Simulation summary

compound, space group, system, theory, remark, result
YPtGa3, #119, "substitutional Zn impurity at the Ga site (5-fold site), substituted fraction x = 1/15", PBEsol, -, density of states N(E) averaged over approximately E_F ± 0.4 eV 0.424 states/eV per atom
Fe2PtPd, Cmmm, "Au substituting for Pd, 25% Au", PBEsol, -, density of states N(E) averaged over approximately E_F ± 0.4 eV 0.757 states/eV per atom; spin polarization near the Fermi level -49.09 %; net magnetic moment of the simulation cell (spin only) 25.74 μ_B; largest local magnetic moment (spin contribution) 2.868 μ_B
SiC, #119, "substitutional Ga impurity at the Si site, 1-in-16 doping, with -1.2% equibiaxial strain parallel to (001)", SevenNet-0+D3(BJ) (machine-learned potential), -, energy of substitution 1.76 eV
theta-TaN, -, "neutral N monovacancy, -1% biaxial strain in the (0001) plane, 36-atom supercell", PBEsol, doubtful, density of states N(E) averaged over approximately E_F ± 0.4 eV 0.161 states/eV per atom
ordered AlP0.6As0.4, #119, "neutral As monovacancy, 50-atom simulation cell", r²SCAN, -, average displacement of first-nearest-neighbor atoms away from the defect site -0.269 Å; maximum displacement of a host atom from its unrelaxed position 0.379 Å
Ni3Cu, I4/mmm, "(100) surface, 7.1 Å film", PBE, -, surface energy γ 2.03 J/m2
Ta2O5, #65, "substitutional N impurity at the O site (site 3 of 3), doped with 10% nitrogen and biaxially strained by +0.8% in the (001) plane", PBEsol, -, a 3.870 Å; b 13.11 Å; lattice constant c 3.870 Å; mean distance between the dopant and its 2 nearest neighbours 1.938 Å; ΔV/V (per-atom volumes) 0.350 %
SnCuPF, #123, "neutral Cu monovacancy, relative to the pure elements, supercell of 32 atoms", PET-OMAD-S (machine-learned potential), -, energy of formation -0.21 eV
NiAs-type CrSb(10-10) surface, -, 3.5 Å slab, LDA, doubtful: a reported test of magnetic order or of stability may not show what is said of it, magnetic moment per atom 1.57 μB/atom
ordered NbAs0.5P0.5, #7, "substitutional Zr impurity at the Nb site (site 1 of 2), substituted fraction x = 1/16", PBEsol, -, a 4.789 Å; b 4.792 Å; lattice constant c 6.235 Å; mean distance between the dopant and its 6 nearest neighbours 2.612 Å; ΔV/V (per-atom volumes) 1.031 %
TiPdSi2(010) surface, #11, 7.0 Å slab, WC, -, surface energy γ 1.63 J/m2
ordered InP0.25As0.5Sb0.25, #6, "neutral Sb-on-In antisite defect (next to 1 As, 1 P and 2 Sb), 32-atom simulation cell", PBE0, "doubtful: the step to a band edge, which was taken from another method's bands, may not hold here", computed E_gap (HOMO-LUMO) 0.000 eV